Task: estimate the RPBE on r2SCAN+rVV10 geometries result for single Re atom on freestanding monolayer 1H-WSe₂ with an O_Se substitutional defect in the upper face (remark: not checked against measurements; a trap on the path costs more to leave; leaving the opening costs more).
Answer: out-of-plane diffusion barrier across the sheet from the top side, from the landing site 0.38 eV and ΔE‡ for upward passage through the sheet, relative to the landing site on the lower face 1.57 eV

Q: What does r2SCAN give for an In atom (with a share of the trapped electrons; neighbours O at 2.14, 2.22, 2.23 and 2.26 Å; nearest metal Zn at 2.63 Å; 4.28 Å from the defect) at interstitial H (charge -1; as a hydroxyl; nearest metals Zn at 2.3 Å, Zn at 2.7 Å, Zn at 2.7 Å, Ga at 2.8 Å and In at 2.8 Å) in amorphous mixed oxide of indium, gallium and zinc in the atomic proportions 1:1:4 (remark: not checked against measurements; a learned potential made the glass; metals trap two of the electrons, and in HSE06 such forms are almost never as stable as charge +1; includes a lasting rearrangement of the glass; without the cell's charged background, about 0.2 eV higher per unit of positive charge; with the core hole its sign may differ)?
A: The In 1s binding energy shift without final-state effects, relative to the In average in the defect-free film is 0.16 eV and the initial-state In 1s core-level binding energy shift relative to the same atom in the defect-free structure is 0.23 eV.

Q: What does PBEsol give for randomly placed Si vacancies in orthorhombic TiSi (titanium monosilicide) (Pnma, no. 62) (starting from ferromagnetic order, with defects on 6% of silicon positions, or 3.1 out of 100 sites in the crystal) (remark: relaxed without spin)?
A: The root-mean-square displacement of atoms from their ideal lattice positions is 0.05 Å and the maximum principal strain relative to the perfect crystal at equal volume, in any cell, ±2 percentage points is 0.5 %.

Q: What does DD-r2SCAN + one-dimensional multiphonon theory with HSE06 coupling give for Sc on Si's site next to vanadium (V, which isn't a vacancy) on Si's site in 4H-SiC (P63mc) (on the quasi-cubic site of Si and the quasi-cubic site of Si, net spin 1 μB at charge +1 and 0 μB at charge 0, in a metastable form at charge 0) (remark: the carrier changes its orbital on the way; from an extrapolated curve; such values missed their lab check badly, and real capture can be far faster)?
A: The direct NMP hole capture cross section, 300 K, charge state 0 is 1.1e-14 cm².

Q: What does LAK on r2SCAN geometries give for a Zn atom (bonded to 4 O at 1.97 to 2.06 Å) in amorphous In-Zn-O with In:Zn = 1:5 (defect-free, melt-quenched sample 5) (remark: such values missed their lab check; a learned potential made the glass)?
A: The ⁶⁷Zn quadrupolar coupling constant C_Q is -7.8 MHz.

Q: What does HSE06 give for Ag(Hf) in ordered Hf₀.₅Zr₀.₅O₂ (Cmmm, no. 65)?
A: The nearest-neighbor Ag-O distance (charge state +1) is 2.01 Å, the Δr(Ag) from the lattice site, q = +1 is 0.00 Å, the nearest-neighbor Ag-O distance (charge state 0) is 2.02 Å, the Δr(Ag) from the lattice site, q = 0 is 0.00 Å, the nearest-neighbor Ag-O distance (charge state -1) is 2.13 Å and the Δr(Ag) from the lattice site, q = -1 is 0.00 Å.

Q: What does r2SCAN give for an In atom (bonded to 5 O; 2.89 Å from the defect) at interstitial H (charge -1; as H on metal; nearest metals In at 1.8 Å, In at 1.9 Å, In at 2.9 Å, In at 3.0 Å and Ga at 3.7 Å) in amorphous In-Ga-O with In:Ga = 2:1 (remark: such values missed their lab check, which had only other elements; a learned potential made the glass; usually not the lowest form at this charge; the sign means little, as η is near 1)?
A: The quadrupole coupling constant C_Q of ¹¹⁵In is -335 MHz and the η (EFG) is 0.92.

Task: estimate the rev-vdW-DF2 result for C₂H₄ adsorbed on the ZrAl₃(110) surface, D0₂₃ structure, Al-terminated (remark: this method missed its lab check on binding energies).
Answer: Gibbs free energy change on adsorption (harmonic) at 200 °C and 10 Pa 0.18 eV, Gibbs free energy change on adsorption (harmonic) at 300 °C and 10 Pa 0.43 eV and Gibbs free energy change on adsorption (harmonic) at 400 °C and 10 Pa 0.67 eV

Q: What does HSE06 give for Bi(Si) in orthorhombic Si₂N₂O (disilicon dinitride oxide) (Cmc2₁, no. 36) (total magnetic moment 0 μB for q = +1 and 1 μB for q = 0)?
A: The ΔQ (+1/0) is 3.90 amu^½ Å and the peak atomic displacement for the +1/0 charge-state pair is 0.38 Å.

Q: What does r2SCAN+rVV10 give for antipolar orthorhombic (Pbca) HfO2 with N on 3.12% of the anion sites and F on 3.12% of the anion sites (stress-free, Hf32O60N2F2 cell) (remark: not checked against measurements)?
A: The shortest pseudocubic lattice parameter is 5.001 Å, the intermediate pseudo-cubic cell parameter is 5.065 Å and the longest edge of the pseudocubic cell is 5.220 Å.

Q: What does LAK on r2SCAN geometries give for an O atom (bonded to 4 Zn at 1.93 to 2.26 Å) in amorphous Ga-Zn-O with Ga:Zn = 1:2 (defect-free, melt-quenched sample 4) (remark: such values missed their lab check; a learned potential made the glass)?
A: The ¹⁷O C_Q is 3.71 MHz.

Q: What does rev-vdW-DF2 give for the band of the bend of SiH bonded to three Si (2 modes per cell) beside the reacting site before the step SnH4(g) → SnH3* + H* (at two bonded surface atoms (bare Si and bare Si)) on H/Si(110) (H-capped everywhere but the reacting site) (cell area 1.3 nm²) (remark: not checked against measurements)?
A: The IR intensity per cell from the dynamic dipole normal to the surface is 1.2 km/mol.

Q: What does r2SCAN give for an O atom (of a hydroxyl; neighbours In at 2.20 Å (which has 4 O), Zn at 2.30 Å (5 O), In at 2.37 Å (6 O); H at 0.976 Å; 0.98 Å from the defect) at interstitial H (charge -1; as a hydroxyl; nearest metals Ga at 2.7 Å, Zn at 2.7 Å, In at 2.8 Å, In at 3.0 Å and In at 3.2 Å) in amorphous mixed oxide of indium, gallium and zinc in the atomic proportions 10:1:1 (remark: not checked against measurements; a learned potential made the glass; it may ionize in a larger cell; metals trap two of the electrons, and in HSE06 such forms are almost never as stable as charge +1; includes a lasting rearrangement of the glass; without the cell's charged background, about 0.2 eV higher per unit of positive charge; with the core hole its sign may differ)?
A: The O 1s binding energy shift without final-state effects, relative to the O average in the defect-free film is 0.37 eV and the initial-state O 1s core-level binding energy shift relative to the same atom in the defect-free structure is 0.57 eV.

Task: estimate the harmonic transition-state theory on r2SCAN+rVV10//rev-vdW-DF2 result for the reaction AlH(CH3)2* → AlH(CH3)* + CH3* on Al/Ir-terminated IrAl(110) precovered with 9.8 F per nm² (1.02 nm² cell) (remark: the same calculation in rev-vdW-DF2 missed its lab check on clean surfaces' barriers; the surface itself rearranges; the layer rearranges into a higher form than its reference, and a lower one may exist; an adsorbed state may be short-lived; the layer has a lower arrangement that the search missed; the saddle has no imaginary mode on a rigid slab; the search may have missed a lower arrangement of the layer; may include a further rebuilding of the surface).
Answer: base-10 logarithm of the per-site reverse rate constant in s⁻¹ at 300 °C and unit coverages 5.8

Q: What does HSE06 give for interstitial H near the interface of Al2O3 on cation-terminated In0.5Ga0.5As(001) (0.6 Å into the amorphous Al2O3 from interface 1, the upper cation-terminated (001) face of In0.5Ga0.5As against Al2O3, bonded to 1 O at charge +1, bonded to 1 O at charge -1) (remark: one site in one model; one charge is only metastable; the H stays a proton, with its electrons on the stack's own atoms; not converged with the cell's size; this method missed its lab check; includes rebonding)?
A: The vertical charge transition level above the In₀.₅Ga₀.₅As VBM (charge 0 → +1) is 0.95 eV, the E_rel (q: 0 → +1, after the vertical transition) is 0.77 eV and the ΔQ (+1/0) is 13.6 amu^½ Å.

Q: What does DD-r2SCAN give for Nᵢ in monoclinic zirconium oxide (total magnetic moment 1 μB for q = -2 and 0 μB for q = -3) (remark: one charge is never the lowest (negative U); such values missed their lab check)?
A: The luminescence band width at 0 K for capture of an electron by the defect with charge -2 is 0.49 eV.